Computed values

Within r²SCAN with HSE06 band edges, Sb_Ge in Cu2CdGeTeS3 (Cm) is found to have a number of singly occupied orbitals in the +1 charge state of 0.00, a number of singly occupied orbitals in the 0 charge state of 1 and a number of singly occupied orbitals in the -1 charge state of 0.00. In on Sn's site in In2SnO5 (Cmcm) was studied in r²SCAN with HSE06 band edges, where its number of singly occupied orbitals in the +2 charge state equals 1, its number of singly occupied orbitals in the +1 charge state equals 0.00, its number of singly occupied orbitals in the 0 charge state equals 1 and its number of singly occupied orbitals in the -1 charge state equals 0.00. Within r²SCAN with HSE06 band edges, Lu_i in Lu3B5O12 (Pmna) is found to have a number of singly occupied orbitals in the +3 charge state of 0.00, a number of singly occupied orbitals in the +2 charge state of 1, a number of singly occupied orbitals in the +1 charge state of 0.00, a number of singly occupied orbitals in the 0 charge state of 1, a number of singly occupied orbitals in the -1 charge state of 2 and a number of singly occupied orbitals in the -2 charge state of 1. Within r²SCAN with HSE06 band edges, As_i in sodium thioarsenite (P213) is found to have a number of singly occupied orbitals in the +1 charge state of 0.00, a number of singly occupied orbitals in the 0 charge state of 1 and a number of singly occupied orbitals in the -1 charge state of 0.00.